Calculated properties

compound & space group & system & method & remark & highest optical phonon frequency at Γ [cm^-1] \\
\hline
SnPS3 & R-3 & -3% uniaxial strain along [11-20] & rVV10 & without LO-TO splitting & 526 \\
Ga3AlAs2Sb2 & No. 160 & +1% uniaxial strain along [1-100] & GAM & without LO-TO splitting & 327 \\
VGa & No. 63 & - & DFT-LDA & without LO-TO splitting & 319 \\
O1-NiO2 & P-3m1 & +1.6% uniaxial strain along [1-100], other dimensions held & r²SCAN+D3(BJ) & without LO-TO splitting & 673 \\